First-principles data

* amorphous HfO2 with 6.7 OH per nm², reaction C6H13S* + H2O → HexSH + OH* at a full inhibitor layer of hexanethiol (bound by HexSH + OH* → C6H13S* + H2O; 4.2 per nm²), 1.19 nm² cell: r²SCAN+rVV10 (remark: one patch of a glass that a learned potential made) zero-point correction to the TS energy referenced to the separated reactants -0.04 eV
* Si4O5N2 in the amorphous state, reaction Si-O + NH3 → Si-NH2 + H-O of one molecule with one Si-O bond, one representative site, d(Si–O) = 1.62 Å, ∠Si–O–Si = 124°, attacked Si bound to 3 O + 1 N, leaving O to 2 Si: r²SCAN+rVV10 (remark: a learned potential made the glass; the attacked bond doesn't fully break) zero-point energy correction to the transition-state energy relative to the free gas and the empty glass 0.10 eV
* SiO2 glass of ordinary density modelled by the bond-switching method, reaction Si-O + HF → Si-F + H-O of one molecule with one Si-O bond, for cleavage of one 1.62 Å bond selected for a low transition-state energy, where the attacked Si has 4 O neighbors and the departing O has 2 Si neighbors, with an Si–O–Si angle of 122°: r²SCAN+rVV10 (remark: the glass is a bond-switching model; the attacked bond doesn't fully break) zero-point energy correction to the transition-state energy relative to the free gas and the empty glass -0.02 eV, ΔE_ZPE for the reaction (starting from the free gas and the empty glass) 0.12 eV
* ZrO2 in the amorphous state, reaction Zr-O + H2 → Zr-H + H-O of one molecule with one Zr-O bond, a single typical 2.13 Å bond between the attacked Zr (bound to 6 O) and the leaving O (bound to 3 Zr, angles to the bond 110° and 143°): r²SCAN+rVV10 (remark: a learned potential made the glass; other bonds change too; the attacked bond doesn't fully break) zero-point energy correction to the transition-state energy relative to the free gas and the empty glass 0.16 eV, ΔE_ZPE for the reaction (starting from the free gas and the empty glass) 0.28 eV
* hydrogen-free silicon oxycarbide glass with 9 atomic percent carbon (simulated as Si42C10O64), reaction Si-C + NH3 → Si-NH2 + H-C of one molecule with one Si-C bond, at one 1.96 Å bond picked for a low product, with the attacked Si bonded to 3 O and 1 C, and the leaving C to 4 Si at angles of 105°, 106° and 127° to the bond: r²SCAN+rVV10 (remark: the glass is a bond-switching model; the highest of 3 saddles; a higher saddle may lie on the way) zero-point energy correction to the transition-state energy relative to the free gas and the empty glass 0.08 eV
* amorphous TiO2, reaction Ti-O + NH3 → Ti-NH2 + H-O of one molecule with one Ti-O bond, at one 1.92 Å bond picked for a low transition state, with the attacked Ti bonded to 5 O, and the leaving O to 3 Ti at angles of 105° and 114° to the bond: r²SCAN+rVV10 (remark: a learned potential made the glass; other bonds change too; the attacked bond doesn't fully break) zero-point energy correction to the transition-state energy relative to the free gas and the empty glass 0.02 eV, ΔE_ZPE for the reaction (starting from the free gas and the empty glass) 0.10 eV
* Y2Si2O7 in the amorphous state, reaction Si-O + H2O → Si-OH + H-O of one molecule with one Si-O bond, single site picked for low TS energy, d(Si–O) = 1.62 Å, attacked Si coordination 4 O, leaving O coordination 1 Si + 2 Y, angles to the bond at that O = 94°, 126°: r²SCAN+rVV10 (remark: a learned potential made the glass; other bonds change too; the attacked bond doesn't fully break) zero-point energy correction to the transition-state energy relative to the free gas and the empty glass 0.09 eV, ΔE_ZPE for the reaction (starting from the free gas and the empty glass) 0.14 eV
* hydrogenated amorphous silicon carbonitride (SiCN:H) with 39% H (modelled as Si36N22C28H54), reaction Si-C + HCl → Si-Cl + H-C of one molecule with one Si-C bond, at one 1.85 Å bond picked as typical, with the attacked Si bonded to 1 H, 1 N and 2 C, and the leaving C to 1 H and 3 Si at angles of 106°, 110° and 116° to the bond: r²SCAN+rVV10 (remark: the glass is a bond-switching model; the highest of 2 saddles; rough, as the saddle's unstable mode wasn't resolved) zero-point energy correction to the transition-state energy relative to the free gas and the empty glass 0.06 eV